Calculated properties

Crystal  Space group  Case  Functional  Remark  Result  lab value
monoclinic titanium(II) oxide  -  under biaxial strain of -1% in the (001) plane  PBEsol+U  doubtful: the average over energy may be far from the value at the Fermi level itself, and can even change the other way  D(E) averaged from about 0.2 eV below to about 0.2 eV above E_F 0.284 states/eV per atom  -
austenite (elemental iron)  -  -  DFT-PBE  not the ground state  D(E) averaged from about 0.2 eV below to about 0.2 eV above E_F 1.473 states/eV per atom; Fermi-surface average of v_F 3.736 10⁵ m/s; spin polarization around the Fermi energy 15.13 %; shear modulus (VRH average) 141.9 GPa; Young's modulus E in the Hill approximation 348.7 GPa; elastic stiffness coefficient c11 341.4 GPa  Young's modulus 120 GPa (austenite (fcc), 1185 K, dynamic technique), C11 154 GPa (fcc, 1428 K); Fe (Im-3m): shear modulus 81.6 GPa (293 K)
HfSe4Sn  -  nanosheet  DFT (r2SCAN)  -  D(E) averaged from about 0.2 eV below to about 0.2 eV above E_F 0.138 states/eV per atom  -
hexagonal GeNi6Si2  P-6  -  DFT-PBE  -  D(E) averaged from about 0.2 eV below to about 0.2 eV above E_F 0.318 states/eV per atom  -
B2 HgLa  -  under biaxial strain of +3% in the (001) plane  r2SCAN+D4  -  D(E) averaged from about 0.2 eV below to about 0.2 eV above E_F 1.305 states/eV per atom; Fermi-surface average of v_F 3.489 10⁵ m/s; average in-plane normal stress (+ tensile, − compressive) 1.153 GPa  -
MnCoNi6  C2/m  -0.5% biaxial strain in the (001) plane  DFT-PBEsol  -  D(E) averaged from about 0.2 eV below to about 0.2 eV above E_F 1.328 states/eV per atom; spin polarization around the Fermi energy -62.14 %; largest local magnetic moment (spin contribution) 3.086 μ_B  -
tetragonal calcium ruthenium trioxide  I4/mcm  -  DFT-PBE  doubtful  D(E) averaged from about 0.2 eV below to about 0.2 eV above E_F 0.524 states/eV per atom; spin polarization around the Fermi energy -39.79 %; largest local magnetic moment (spin contribution) 1.292 μ_B  -
rhombohedral CdCu4S5  R3m  -  DFT (LDA)  -  D(E) averaged from about 0.2 eV below to about 0.2 eV above E_F 0.714 states/eV per atom  -
rhombohedral indium monoantimonide  R-3m  -  DFT (LDA)  -  D(E) averaged from about 0.2 eV below to about 0.2 eV above E_F 0.566 states/eV per atom; Fermi-surface average of v_F 11.80 10⁵ m/s  -
ZrTiMo2Si4  Pmm2  +2% uniaxial strain along [001]  DFT-PBE  -  D(E) averaged from about 0.2 eV below to about 0.2 eV above E_F 0.612 states/eV per atom; elastic strain energy 2.466 meV per atom; uniaxial stress (tension positive) 2.338 GPa  -
LuLaTe6  -  sheet, +1.2% biaxial strain in its plane  DFT-PBE  doubtful  D(E) averaged from about 0.2 eV below to about 0.2 eV above E_F 0.324 states/eV per atom  -
Ni6BSi2  P-62m  -  DFT (r2SCAN)  -  D(E) averaged from about 0.2 eV below to about 0.2 eV above E_F 0.410 states/eV per atom  -
tetragonal Cr2FeMn  P4/mmm  -  WC  -  D(E) averaged from about 0.2 eV below to about 0.2 eV above E_F 2.390 states/eV per atom; largest local magnetic moment (spin contribution) 0.000 μ_B  -
iron dichloride  -  nanosheet, keeping the FeBr2 lattice  DFT-PBEsol  -  D(E) averaged from about 0.2 eV below to about 0.2 eV above E_F 1.006 states/eV per atom; spin polarization around the Fermi energy -100 %; largest local magnetic moment (spin contribution) 3.523 μ_B  -
PtPdNiSi6  Imm2  -  DFT (r2SCAN)  -  D(E) averaged from about 0.2 eV below to about 0.2 eV above E_F 0.268 states/eV per atom  -
trigonal LiMo3S6  P-3m1  keeping the LiMo3Se6 lattice  vdW-DF-C09  -  D(E) averaged from about 0.2 eV below to about 0.2 eV above E_F 0.620 states/eV per atom  -
cubic scandium(II) iodide  Fm-3m  -  DFT-PBEsol  -  D(E) averaged from about 0.2 eV below to about 0.2 eV above E_F 1.771 states/eV per atom; Fermi-surface average of v_F 1.558 10⁵ m/s; direction-averaged ω_p 2.541 eV; (ρλ)_avg over directions 16.07 10⁻¹⁶ Ω m²  -
rhombohedral C2ScTi  R-3m  -  DFT-PBE  -  D(E) averaged from about 0.2 eV below to about 0.2 eV above E_F 0.449 states/eV per atom; Fermi-surface average of v_F 5.505 10⁵ m/s  -
B20 manganese silicide  -  (001) plane strained biaxially by -1.5%, remaining dimensions unchanged  vdW-DF-cx  -  D(E) averaged from about 0.2 eV below to about 0.2 eV above E_F 0.699 states/eV per atom; spin polarization around the Fermi energy -37.19 %; largest local magnetic moment (spin contribution) 0.945 μ_B  unstrained MnSi (cubic B20, P213): ordered moment 0.4 μB (for Mn, helimagnetic ordered state)
hexagonal AgCo  P-6m2  -  DFT-PBEsol  -  D(E) averaged from about 0.2 eV below to about 0.2 eV above E_F 1.153 states/eV per atom; Fermi-surface average of v_F 2.936 10⁵ m/s; spin polarization around the Fermi energy -73.58 %; largest local magnetic moment (spin contribution) 1.759 μ_B  -
monoclinic HfN4TiZr2  C2/m  [001] axis strained uniaxially by +1%  vdW-DF-cx  -  D(E) averaged from about 0.2 eV below to about 0.2 eV above E_F 0.371 states/eV per atom  -
tetragonal Se5TaV  I4mm  -  DFT-PBE  -  D(E) averaged from about 0.2 eV below to about 0.2 eV above E_F 0.631 states/eV per atom; spin polarization around the Fermi energy 12.00 %; largest local magnetic moment (spin contribution) 0.424 μ_B  -
NdS  Fm-3m  +1.2% uniaxial strain along [001]  PBEsol+U  -  D(E) averaged from about 0.2 eV below to about 0.2 eV above E_F 0.523 states/eV per atom; Fermi-surface average of v_F 6.934 10⁵ m/s; spin polarization around the Fermi energy 25.77 %; largest local magnetic moment (spin contribution) 2.946 μ_B; elastic strain energy 2.115 meV per atom; uniaxial stress (tension positive) 2.534 GPa  -
HfSe2Te2Zr  -  nanosheet  DFT-PBEsol  doubtful  D(E) averaged from about 0.2 eV below to about 0.2 eV above E_F 0.144 states/eV per atom  -
orthorhombic Si2TiW  Pmc2_1  -  DFT (LDA)  -  D(E) averaged from about 0.2 eV below to about 0.2 eV above E_F 0.721 states/eV per atom  -
PbSi3  P3m1  -  DFT (r2SCAN)  -  D(E) averaged from about 0.2 eV below to about 0.2 eV above E_F 0.129 states/eV per atom  -
monoclinic Nb7Ti  P2/m  keeping the TiMo7 lattice  LAK  -  D(E) averaged from about 0.2 eV below to about 0.2 eV above E_F 1.211 states/eV per atom  -
tetragonal Co3Ir3Nb2  P-4m2  -  DFT-PBEsol  -  D(E) averaged from about 0.2 eV below to about 0.2 eV above E_F 0.651 states/eV per atom  -
rhombohedral Hg2SeTe  R-3m  keeping the Cd2SeTe lattice  DFT-PBEsol  -  D(E) averaged from about 0.2 eV below to about 0.2 eV above E_F 0.555 states/eV per atom; Fermi-surface average of v_F 6.745 10⁵ m/s  -
orthorhombic C2CoCu  Amm2  under an applied pressure of 3 GPa  DFT (r2SCAN)  doubtful: the run may have ended in a false, metastable or unconverged electronic or spin state  D(E) averaged from about 0.2 eV below to about 0.2 eV above E_F 0.539 states/eV per atom; Fermi-surface average of v_F 2.988 10⁵ m/s  -
D022 Pd3V  I4/mmm  under biaxial strain of +2.4% in the (001) plane  DFT-PBE  -  D(E) averaged from about 0.2 eV below to about 0.2 eV above E_F 0.845 states/eV per atom; Fermi-surface average of v_F 2.817 10⁵ m/s; spin polarization around the Fermi energy 34.22 %; largest local magnetic moment (spin contribution) 0.553 μ_B  -
orthorhombic Au3Pd  Pmmn  -  LAK  -  D(E) averaged from about 0.2 eV below to about 0.2 eV above E_F 0.267 states/eV per atom  -